Simulation summary

monoclinic HfO2 (P21/c), Ta on Hf's site next to interstitial H, charge -1, spin 1/2, about C1 symmetry, nucleus: O with 3 Hf at 2.08 to 2.24 Å, 1 H at 2.16 Å and 1 Ta at 2.17 Å, 2.17 Å from the atom with the most spin | PBEsol on HSE06 geometries | isotropic ¹⁷O hyperfine constant A_iso: 2.73 MHz | electron–nuclear dipolar coupling constant T for ¹⁷O (A∥ = A_iso + 2T): -3.05 MHz | CQ(¹⁷O): -1.47 MHz | local spin population from Voronoi analysis: 0.033 electrons
rutile GeO2 (P42/mnm), N replacing O neighboring F replacing O, charge +1, spin 1/2, about C2v symmetry, nucleus: O with 3 Ge at 1.81 to 1.91 Å, 2.94 Å from the atom with the most spin, mean of 2 alike | PBEsol on HSE06 geometries | isotropic ¹⁷O hyperfine constant A_iso: 1.34 MHz | electron–nuclear dipolar coupling constant T for ¹⁷O (A∥ = A_iso + 2T): -0.08 MHz | CQ(¹⁷O): 7.50 MHz | local spin population from Voronoi analysis: -0.002 electrons
HfZrO4 (Pc), Ga replacing Hf neighboring C replacing O, polar orthorhombic phase, Hf and Zr in alternate (001) planes, charge 0, spin 1/2, on the O site with 2 Hf and 1 Zr at a mean 2.11 Å, about C1 symmetry, nucleus: O with 2 Zr at 2.03 to 2.16 Å and 1 Hf at 2.07 Å, 2.7 Å from the atom with the most spin | DD-PBE0 on HSE06 geometries (remark: this charge is never the stable one) | isotropic ¹⁷O hyperfine constant A_iso: -12.0 MHz | electron–nuclear dipolar coupling constant T for ¹⁷O (A∥ = A_iso + 2T): -4.89 MHz | CQ(¹⁷O): 1.46 MHz | local spin population from Voronoi analysis: 0.032 electrons
MgO, Co replacing Mg, charge 0, spin 3/2, about D2h symmetry, nucleus: O with 5 Mg at 2.08 to 2.10 Å and 1 Co at 2.13 Å, 2.13 Å from the atom with the most spin, mean of 4 alike | PBEsol on HSE06 geometries (remark: a mean over unlike nuclei or directions; another electronic state than HSE06's) | isotropic ¹⁷O hyperfine constant A_iso: -12.7 MHz | electron–nuclear dipolar coupling constant T for ¹⁷O (A∥ = A_iso + 2T): -3.32 MHz | CQ(¹⁷O): -1.43 MHz | local spin population from Voronoi analysis: 0.066 electrons
β-Ga2O3, Ge replacing Ga neighboring Ca replacing Ga, charge +1, spin 1/2, on the Ga site with 4 O at a mean 1.84 Å and the Ga site with 6 O at a mean 2.00 Å, about C1 symmetry, nucleus: O with 2 Ga at 1.91 to 2.07 Å and 1 Ca at 2.31 Å, with the most spin | hybrid DFT (HSE06) | isotropic ¹⁷O hyperfine constant A_iso: -53.9 MHz | electron–nuclear dipolar coupling constant T for ¹⁷O (A∥ = A_iso + 2T): -127 MHz | CQ(¹⁷O): -14.3 MHz | asymmetry parameter η: 0.57 | local spin population from Voronoi analysis: 0.856 electrons | spin-up minus spin-down s occupation in the atom's PAW sphere: 0.013 electrons
monoclinic ZrO2 (P21/c), Sn replacing Zr, charge -1, spin 1/2, about C1 symmetry, nucleus: O with 2 Zr at 2.01 to 2.12 Å and 1 Sn at 2.07 Å, 2.07 Å from the atom with the most spin | hybrid DFT (HSE06) (remark: this charge is never the stable one) | isotropic ¹⁷O hyperfine constant A_iso: -63.7 MHz | electron–nuclear dipolar coupling constant T for ¹⁷O (A∥ = A_iso + 2T): -9.29 MHz | CQ(¹⁷O): -2.12 MHz | asymmetry parameter η: 0.43 | local spin population from Voronoi analysis: 0.061 electrons | spin-up minus spin-down s occupation in the atom's PAW sphere: 0.007 electrons
sapphire (Al2O3), Cd replacing Al, charge 0, spin 1/2, about C1 symmetry, nucleus: O with 3 Al at 1.83 to 1.97 Å and 1 Cd at 2.03 Å, 4.11 Å from the atom with the most spin | r²SCAN on HSE06 geometries (remark: in a test radical the isotropic part was over 25% off the all-electron value) | isotropic ¹⁷O hyperfine constant A_iso: -37.7 MHz | electron–nuclear dipolar coupling constant T for ¹⁷O (A∥ = A_iso + 2T): -36.0 MHz
ZnO, S replacing O neighboring Cu replacing Zn, charge +1, spin 1, about Cs symmetry, nucleus: O with 1 Cu at 1.90 Å and 3 Zn at 2.02 to 2.03 Å, 1.9 Å from the atom with the most spin | r²SCAN on HSE06 geometries (remark: another electronic state than HSE06's; in a test radical the isotropic part was over 25% off the all-electron value) | isotropic ¹⁷O hyperfine constant A_iso: -26.7 MHz | electron–nuclear dipolar coupling constant T for ¹⁷O (A∥ = A_iso + 2T): -16.3 MHz